r2SCAN predicts that an O atom (bonded to 3 In and 1 Zn; 2.61 Å from the defect) at an O vacancy (charge 0; the missing O was bonded to 3 In and 1 Ga; nearest metals Ga at 1.4 Å, In at 1.9 Å, In at 2.2 Å, In at 2.6 Å and Ga at 3.4 Å) in amorphous InGaZnO4 (remark: not checked against measurements; a learned potential made the glass; with the core hole its sign may differ) has an initial-state O 1s binding-energy shift (relative to its element's mean in the defect-free film) of 0.31 eV and an initial-state O 1s binding-energy shift (relative to the same atom without the defect) of 0.19 eV.